DFT results

| formula | case | method | remark | result |
|---|---|---|---|---|
| amorphous HfO2 with 6.7 OH/nm² | reaction O-H* + Hf(MeCp)2Me2 → O-Hf(MeCp)2Me* + CH4 (Hf(MeCp)2Me2 = dimethylbis(methylcyclopentadienyl)hafnium) at a full inhibitor layer of aniline (bound by aniline + OH* → C6H6N* + H2O; 4.2 per nm²), less one molecule per cell,, surface cell area 1.19 nm² | optB88-vdW//r2SCAN+rVV10 | not checked against measurements; a surface atom is drawn up, over an unknown barrier; one patch of a glass that a learned potential made | reaction energy from the separated reactants to the adsorbed products -0.70 eV; reaction energy from the separated reactants to the separated products -0.72 eV |
| Al(CH3)2* + MoF5* → Al(CH3)2F* + MoF4* on Mo(110) | - | rev-vdW-DF2 | this method puts whole depositions too far uphill; a pose with a barely broken bond is lower | ΔE_rxn (species adsorbed separately) -1.03 eV |
| CH3C(CH)NCCHN* → CH3C(C)NCCHN* + H* on Al/Co-terminated CoAl(110) | - | rev-vdW-DF2 | not checked against measurements | ΔE_rxn (species adsorbed separately) -0.30 eV |
| pristine Ru(0001) | reaction RuO4 → RuO3* + O* at a full inhibitor layer of thiophene (bound by thiophene → C4H4S*; 2.5 per nm²), less one molecule per cell,, surface cell area 1.57 nm² | r2SCAN+rVV10 | not checked against measurements; other bonds change too | reaction energy from the separated reactants to the adsorbed products -4.72 eV |
| CHOH(a) → COH(a) + H(a) on the Si-terminated (110) face of Mo3Si | - | r2SCAN+rVV10//rev-vdW-DF2 | not checked against measurements | ΔE_rxn (species adsorbed separately) 0.55 eV |
| amorphous SiO2 with 4.1 OH per nm² | reaction O-[C4H12NSi]* + HfCp2Cl2 → O-Hf(C5H5)2Cl* + [C4H12NSi]Cl (HfCp2Cl2 = dichlorobis(cyclopentadienyl)hafnium) at a full inhibitor layer of bis(dimethylamino)dimethylsilane (bound by SiMe2(NMe2)2 + H* → SiC4H12N* + C2H7N; 2.1 per nm²), 1.45 nm² cell | r2SCAN+rVV10 | not checked against measurements; one patch of a glass that a learned potential made; the slab has a lower form | reaction energy from the separated reactants to the adsorbed products 1.04 eV; reaction energy from the separated reactants to the separated products 0.41 eV |
| elementary step CH3CH2OH* + F* → CH3CH2O* + HF* on W(110) | - | rev-vdW-DF2 | not checked against measurements | ΔE_rxn (species adsorbed separately) 0.09 eV |
| Si(100)-(2×1) passivated with one H per dimer atom (two per dimer) | etch step H(g) → H (on the site's own Si), with the surface's Ge-Si parted (the first reaction of H• near the Si-Si dimer bond of (*Ge)2(*SiH)SiH; Ge in place of two of the site's Si neighbours), 1.18 nm² supercell | HSE06-D3(BJ)//r2SCAN+rVV10 with a ωB97M-V cluster correction | not checked against measurements | reaction energy referenced to the separated reactants -1.18 eV |
| the reaction CH3CH2CH* → CH3CH2C* + H* on Ni(111) | - | RPBE//rev-vdW-DF2 | not checked against measurements | ΔE_rxn (species adsorbed separately) -0.57 eV |
| dissociation of adsorbed SiCl3N(CH3)2 into adsorbed SiCl2N(CH3)2 and Cl on Si/Ti-terminated C54 TiSi2(131) (a < b < c setting) | - | rev-vdW-DF2 | not checked against measurements | ΔE_rxn (species adsorbed separately) -2.21 eV |
| the reaction SiCl3F* → SiCl3* + F* on Si-terminated IrSi(011) (axes b < a < c) | - | r2SCAN+rVV10//rev-vdW-DF2 | not checked against measurements | ΔE_rxn (species adsorbed separately) -1.67 eV |
| CH3C* → CH3* + C* on Al-terminated Al3Ti(110) | - | RPBE//rev-vdW-DF2 | not checked against measurements | ΔE_rxn (species adsorbed separately) 0.69 eV |
| the reaction AlFI* → AlI* + F* on Al/Ni-terminated NiAl(110) | - | rev-vdW-DF2 | this method puts whole depositions too far uphill | ΔE_rxn (species adsorbed separately) 0.75 eV |
| the reaction Hacac* → acac* + H* on Pt(111) | Hacac: acetylacetone (enol), acac: acetylacetonate | RPBE//rev-vdW-DF2 | not checked against measurements | ΔE_rxn (species adsorbed separately) 0.30 eV |
| pristine Co(0001) | reaction HfCl4 → HfCl3* + Cl* at a full inhibitor layer of ethanol (bound by EtOH → C2H5O* + ½ H2; 5.4 per nm²), surface cell area 1.47 nm² | optB88-vdW//r2SCAN+rVV10 | not checked against measurements; the inhibitors move aside, over an unknown barrier | reaction energy from the separated reactants to the adsorbed products -0.59 eV |
| amorphous Al2O3 with 7.2 OH per nm² | reaction O-H* + Hf(NMe2)4 → O-Hf(NMe2)3* + HNMe2 (Hf(NMe2)4 = tetrakis(dimethylamido)hafnium) at a full inhibitor layer of acetylacetone (enol) (bound by Hacac + OH* → C5H7O2* + H2O; 3.6 per nm²), less one molecule per cell,, 1.11 nm² cell | rev-vdW-DF2//r2SCAN+rVV10 | not checked against measurements; one patch of a glass that a learned potential made; the slab has a lower form | reaction energy from the separated reactants to the adsorbed products 0.70 eV |